We ran r2SCAN on cleavage fracture on (101̄1) planes in molybdenum monophosphide (MoP) (space group P6̄m2, #187) (WC-type lattice, fracture surfaces ending in Mo and P respectively, their top layers 1.75 Å apart in the bulk) (remark: r2SCAN probably overstates the clean faces' magnetism) and found that its traction (at a rigid opening of 0.15 Å) is 21.9 GPa, its traction (at a rigid opening of 0.3 Å) is 32.9 GPa, its traction (at a rigid opening of 0.45 Å) is 36.7 GPa, its traction (at a rigid opening of 0.5 Å) is 36.9 GPa, its traction (at a rigid opening of 0.6 Å) is 36.1 GPa and its traction (at a rigid opening of 0.8 Å) is 31.7 GPa. We ran PBEsol (partly with r2SCAN force constants) + T-matrix and Boltzmann transport on Pd on C's site in 4H-SiC (space group P63mc) (4H polytype, hexagonal (h) C site, neutral, 1e20 defects/cm³) (remark: the same calculation in r2SCAN missed its lab check; from a small supercell, whose images affect the defect strongly) and found that its mean phonon-defect scattering rate from the mass change alone (2 THz) is 1.2 ns⁻¹, its mean phonon-defect scattering rate from the mass change alone (3 THz) is 9.4 ns⁻¹, its mean phonon-defect scattering rate from the mass change alone (4 THz) is 66 ns⁻¹, its mean phonon-defect scattering rate from the mass change alone (6 THz) is 260 ns⁻¹, its mean phonon-defect scattering rate from the mass change alone (8 THz) is 74 ns⁻¹ and its mean phonon-defect scattering rate from the mass change alone (12 THz) is 80 ns⁻¹. We ran RPBE on r2SCAN geometries on the recoil ejection of Br from the surface of initially clean Si(100)-p(2×2) (asymmetric dimers) with 8.5 Br/nm² added (primary knock-on atom Br in the topmost position, 1 Br–Si bond to the slab, directed along the normal toward vacuum, 1.18 nm² cell, 0 K) (remark: the same calculation in r2SCAN missed its lab check on differences between elements' cohesive energies) and found that its frozen-atom removal energy (to take neutral Br far away with every atom frozen) is 3.14 eV. We ran HSE06 on the Sc_Al-Nᵢ associate in w-aluminium nitride (charge +1, spin 1, about Cs symmetry, nucleus: N with 4 Al at 1.84 to 1.91 Å, 2.72 Å from the atom with the most spin, mean of 2 alike) and found that its principal ¹⁴N hyperfine value (smallest in size) is 1.84 MHz, its principal ¹⁴N hyperfine value (middle in size) is 1.90 MHz, its principal ¹⁴N hyperfine value (largest in size) is 4.53 MHz and its core-polarization part of the isotropic ¹⁴N hyperfine coupling is -0.72 MHz. We ran HSE06 ΔSCF on r2SCAN geometries on an In atom (with a share of the trapped electrons; neighbours O at 2.12, 2.13, 2.16 and 2.47 Å; nearest metal In at 3.07 Å; 1.64 Å from the defect) at an O vacancy (charge 0; the missing O was bonded to 3 In; nearest metals In at 1.6 Å, In at 2.0 Å, In at 2.1 Å, Zn at 3.6 Å and Zn at 3.6 Å) in non-crystalline In-Zn oxide of metal composition In:Zn = 2:1 (remark: not checked against measurements; a learned potential made the glass) and found that its core-level In 3d binding-energy shift (relative to its element's mean in the defect-free film) is -0.25 eV. We ran DD-RSH-CAM on the Sc_Mo defect in α-molybdenum(IV) telluride and found that its distance from the Sc atom to its nearest neighbour, Te (charge 0) is 2.82 Å, its displacement of the Sc atom from the lattice site (charge 0) is 0.02 Å, its distance from the Sc atom to its nearest neighbour, Te (charge -1) is 2.81 Å, its displacement of the Sc atom from the lattice site (charge -1) is 0.04 Å, its distance from the Sc atom to its nearest neighbour, Te (charge -2) is 2.82 Å and its displacement of the Sc atom from the lattice site (charge -2) is 0.04 Å. We ran LAK ΔSCF on r2SCAN geometries on an O atom (neighbours Ga at 1.80 Å (which has 3 O), Ga at 1.86 Å (4 O), Zn at 1.99 Å (4 O); 2.76 Å from the defect) at an O vacancy (charge +2; the missing O was bonded to 2 Ga and 1 Zn; nearest metals Ga at 2.1 Å, Zn at 2.6 Å, Zn at 3.0 Å, Ga at 3.3 Å and Zn at 3.4 Å) in amorphous Ga-Zn oxide (Ga:Zn = 1:5) (remark: not checked against measurements; a learned potential made the glass; without the cell's charged background, about 0.2 eV higher per unit of positive charge) and found that its core-level O 1s binding-energy shift (relative to its element's mean in the defect-free film) is 0.90 eV. When the CH₃CCCCH₂/RhAl(110) adsorption system (Al/Rh-terminated, 15.8 Al/nm² preadsorbed) (cell cross-section 1.01 nm^2) is calculated with rev-vdW-DF2 (remark: the surface itself rearranges), the shortest bond from adsorbate C to surface Al is 2.01 Å and the longest C-C bond length within the adsorbate is 1.51 Å. When the reaction Al(CH₃)Br* → Al(CH₃)* + Br* on Al-terminated D023-ZrAl₃(110) is calculated with optB88-vdW//rev-vdW-DF2 (remark: this method puts whole depositions too far uphill), the reaction energy (each species adsorbed separately) is -0.06 eV. When initially bare Cu2O(111), after adsorbing 9.7 HCl per nm² (1.24 nm² cell) is calculated with r2SCAN+rVV10 (remark: a rebuilt layer, which a real surface needn't reach), the mean Bader charge before the modification (surface Cu bonded to 1 Cl of the added atoms) is 0.48 e, the mean Bader charge after the modification (surface Cu bonded to 1 Cl of the added atoms) is 0.52 e, the mean length of the intact back bonds to Cu, O before the modification (surface Cu bonded to 1 Cl of the added atoms) is 2.354 Å and the mean length of the intact back bonds to Cu, O after the modification (surface Cu bonded to 1 Cl of the added atoms) is 2.469 Å. When an O atom (bonded to 4 In; 3.03 Å from the defect) at interstitial H (charge -1; as a hydroxyl; nearest metals In at 2.5 Å, In at 2.7 Å, In at 2.8 Å, In at 2.9 Å and In at 2.9 Å) in am-In₂O₃ is calculated with r2SCAN (remark: such values missed their lab check; a learned potential made the glass; it may ionize in a larger cell; metals trap two of the electrons, and in HSE06 such forms are almost never as stable as charge +1; includes a lasting rearrangement of the glass), the quadrupole coupling C_Q of ¹⁷O is 1.40 MHz and the field-gradient asymmetry η is 0.52. When the reaction Ir(hfac)(CO)2(g) + 5/2 N2H4(g) → Ir(s) + 2 CO2(g) + 5 HCN(g) + 6 HF(g) (hfac: hexafluoroacetylacetonate) is calculated with ωB97M-V with measured sublimation enthalpies (remark: this method missed its lab check), the reaction enthalpy at 298 K is -0.37 eV. We ran rev-vdW-DF2 on the reaction Ni(Me-amd)2* → Ni(CH3NC(CH3)NCH2)(Me-amd)* + H* on Ni/Si-terminated NiSi(111) precovered with 2.6 H per nm² (1.54 nm² cell, Me-amd: N,N'-dimethylacetamidinate) and found that its C-H distance in the transition state (breaking bond) is 1.66 Å, its magnitude of the transition state's imaginary frequency (rigid slab) is 760 cm-1, its net Bader charge on the adsorbate in the transition state is -1.55 e and its zero-point correction to the forward barrier is -0.16 eV. We ran ωB97X-D3(BJ) on Co(tmeda)Cl₂ + Cl → Co(CH₃N(CH₂)CH₂CH₂N(CH₃)CH₃)Cl₂ + HCl in the gas phase (tmeda: tetramethylethylenediamine) (remark: spin-contaminated) and found that its reaction entropy at 298 K and 1 bar is 15.3 J/(mol K) and its zero-point contribution to the reaction enthalpy is -14.3 kJ/mol. When the C_O-Mg_Ga associate in beta-gallia (space group C2/m, #12) (charge +2, spin 1/2, on the O site with 3 Ga at a mean 1.91 Å and the Ga site with 6 O at a mean 2.00 Å, about C1 symmetry, nucleus: C with 2 O at 1.37 to 1.40 Å and 1 Ga at 2.01 Å, part of the defect and with the most spin) is calculated with r2SCAN on HSE06 geometries, the net spin on the atom (in its Voronoi cell) is 0.656 electrons. When the reaction Si-O + NH3 → Si-NH2 + H-O of one molecule with one Si-O bond in amorphous CaMgSi2O6 (at one 1.65 Å bond picked for a low product, with the attacked Si bonded to 4 O, and the leaving O to 1 Si and 2 Mg at angles of 113° and 125° to the bond) is calculated with r2SCAN on r2SCAN+rVV10 geometries (remark: barely checked against measurements; a learned potential made the glass; other bonds change too; probably about 0.2 eV too low, to judge by coupled cluster on molecules; the search is unsure in glasses with a metal; includes the molecule's move from another atom, where it may react more easily), the activation barrier (from the molecule's lowest state beside the bond) is 2.26 eV. When neodymium-doped tetragonal HfO₂ (space group P42/nmc) with Nd on 6.25% of its cation sites and compensating vacancies on 1.56% of its O sites (in-plane lattice fixed to the polar phase's (001) plane at -2% biaxial strain, most stable orientation of this phase, one Hf₃₀Nd₂O₆₃ special quasirandom structure) is calculated with HSE06 on r2SCAN+rVV10 geometries (remark: not checked against measurements; the tetragonal cell is distorted, and is tetragonal only on average; 4f levels left out), the highest filled level relative to the polar Pca21 film's (aligned at the anions) is -0.04 eV and the lowest empty level relative to the polar Pca21 film's (aligned at the anions) is 0.93 eV. When [Ba(C₆H₅O₇)(H₂O)₅]⁻ in aqueous solution (distorted dodecahedral, singlet, ligand bound by 1 alcohol OH and 2 carboxyl O, protonated at coordinated alcohol O; ligand, in any protonation state: citrate) is calculated with ωB97M-V/SMD//B3LYP-D4 with no outer waters, the HOMO energy is -9.386 eV, the LUMO energy (may be a diffuse state) is 0.347 eV, the continuum solvation energy is -577.7 kJ/mol and the dipole moment (about the center of mass) is 39.42 D. When (Y, Mo)-codoped t-Hf₀.₅Zr₀.₅O₂ (P42/nmc) with dopants on 12.5% and 6.25% of cation sites, respectively (σ = 0, single SQS configuration, Hf₁₃Zr₁₃Y₄Mo₂O₆₄) is calculated with PBEsol (remark: not checked against measurements; the tetragonal cell is distorted, and is tetragonal only on average), the shortest edge of the pseudocubic cell is 5.089 Å, the middle edge of the pseudocubic cell is 5.110 Å and the longest edge of the pseudocubic cell is 5.195 Å. When a single Ni adatom at a type-A step edge (square microfacet) of Pd(111) is calculated with transition-state theory on r2SCAN+rVV10 with PBEsol's prefactor (remark: this method missed its lab check on barriers; the slab's magnetism may be an artefact), the rate per path of descending the step by a hop (25 °C) is 15 s⁻¹, the rate per path of descending the step by a hop (100 °C) is 2800 s⁻¹, the rate per path of descending the step by a hop (250 °C) is 1.1e+06 s⁻¹ and the rate per path of descending the step by a hop (400 °C) is 2.9e+07 s⁻¹. When gaseous Mn(CF3)(CO)4 (name: tetracarbonyl(trifluoromethyl)manganese) is calculated with ωB97M-V//ωB97X-D3(BJ) (remark: a ground state's spin is unsure), the change in the cation's energy on relaxing from the neutral's geometry is -0.61 eV. When the band of the rock of NH2 bonded to Si (2 modes per cell) at the reacting site after the step N-H* + SiPh(OMe)3 → N-SiPh(OMe)2* + MeOH on β-Si₃N₄(0001) with surface densities of 6.0 nm⁻² for NH₂ and 6.0 nm⁻² for NH (supercell cross-section 1.5 nm²) is calculated with r2SCAN+rVV10 (remark: such values missed their lab check in r2SCAN+rVV10; the product may have lower forms), the harmonic wavenumber of the band's lowest mode is 912 cm-1, the harmonic wavenumber of the band's highest mode is 930 cm-1, the harmonic wavenumber (as seen by a field normal to the surface) is 930 cm-1 and the harmonic wavenumber (as seen by a field parallel to the surface) is 916 cm-1. We ran r2SCAN ΔSCF on r2SCAN+rVV10 geometries on an N atom (bonded to 2 C and Ta, and to Al of the surface; N-C 1.48 to 1.49 Å, N-Ta 2.44 Å, N-surface Al 1.94 Å) of intact adsorbed Ta(NMe2)5 on clean α-Al₂O₃(0001) surface (coverage = 0.73/nm2) (remark: its lab check passed, but had no case like this; partly dissociated, with a bond stretched by over 18%; at best metastable, as a reacted form is lower) and found that its core-level N 1s binding energy (from the vacuum level of the adsorbate-free surface, calibrated to one measured line) is 403.42 eV. When HCl adsorbate on the Si-terminated (011) surface of PtSi (axis setting b < a < c) precovered with 7.6 Pt atoms per nm² (cell cross-section 1.58 nm^2) is calculated with rev-vdW-DF2 (remark: an adsorbed state may be short-lived; the layer has a lower arrangement that the search missed), the shortest bond from adsorbate Cl to surface Pt is 2.66 Å and the Cl-H bond length within the adsorbate is 1.38 Å. When the S_N-Si_B associate in cubic boron nitride (charge 0, atom: Si with 3 N at 1.64 to 1.74 Å, 1 B at 1.92 Å and 1 S at 2.12 Å, part of the defect) is calculated with r2SCAN, the Bader charge of Si (ground state) is 2.86 e. When the post-reactive complex in the gas-phase reaction of Ni(CH₂CHCH₂)₂ with HI to give Ni(CH₂CHCH₂)I and CH₃CHCH₂ (spin singlet) is calculated with ωB97M-V//ωB97X-D3(BJ) (remark: not checked against measurements), the enthalpy at 298 K relative to the separated reactants is -136.1 kJ/mol. We ran r2SCAN on cadmium hopping between interstitial positions in tantalum mononitride (TaN) (space group P6̄2m, #189) (remark: not checked against measurements; may not be converged with the cell's size) and found that its solution energy at the highest saddle (against bulk Cd) is 14.39 eV. When an O atom (neighbours Ga at 1.90 Å (which has 5 O), Zn at 1.95 Å (4 O), In at 2.13 Å (5 O), Zn at 2.48 Å (4 O); 2.6 Å from the defect) at an O vacancy holding two H (charge 0; as two H on metals; the missing O was bonded to 3 In and 1 Zn; nearest metals Zn at 2.3 Å, In at 2.3 Å, In at 2.4 Å, In at 2.5 Å and In at 3.0 Å) in amorphous oxide with a metal composition of In:Ga:Zn = 1:3:6 is calculated with HSE06 ΔSCF on r2SCAN geometries (remark: not checked against measurements; a learned potential made the glass), the core-level O 1s binding-energy shift (relative to its element's mean in the defect-free film) is -0.37 eV. When the reaction AlH2(dmap)* → AlH(dmap)* + H* on Al-terminated Ni2Al3(10-11) (dmap: 1-dimethylamino-2-propoxide) is calculated with rev-vdW-DF2 (remark: this method missed its lab check), the activation barrier from the adsorbed reactant is 0.53 eV and the energy of the transition state relative to the gas-phase reactant is -2.02 eV. We ran PBE0-D3(BJ) on r2SCAN+rVV10 geometries on the reaction Nb-O + CH3OH → Nb-OCH3 + H-O of one molecule with one Nb-O bond in Nb₂O₅ in non-crystalline form (for one representative 2.05 Å Nb–O bond, attacked Nb coordinated by 7 O, leaving O by 2 Nb, Nb–O–Nb angle 110°) (remark: barely checked against measurements; a learned potential made the glass; other bonds change too; probably about 0.2 eV too low, to judge by coupled cluster on molecules; the search is unsure in glasses with a metal; includes the molecule's move from another atom, where it may react more easily; the attacked bond doesn't fully break) and found that its activation barrier (from the molecule's lowest state beside the bond) is 1.37 eV. When a surface Co atom (bonded to 9 Co, and to Cl of the adsorbate; 0.1 Å above the adsorbate-free surface's top heavy atom; one of 4 alike) beside intact adsorbed TaCl5 on bare Co(0001) surface (coverage = 1.19/nm2) is calculated with PBEsol ΔSCF on r2SCAN+rVV10 geometries (remark: its lab check passed, but had no case like this; its calibration, in a metal, may not carry over; about the mean of a spin-split line), the core-level Co 2p3/2 binding energy (from the Fermi level, calibrated to one measured line) is 778.13 eV. When an O atom (bonded to 2 In and 1 Ga at 1.84 to 2.10 Å) in non-crystalline In-Ga oxide of metal composition In:Ga = 2:1 (quenched sample no. 4, free of defects) is calculated with r2SCAN with semicore states (remark: such values missed their lab check; a learned potential made the glass), the quadrupole coupling C_Q of ¹⁷O is 6.08 MHz.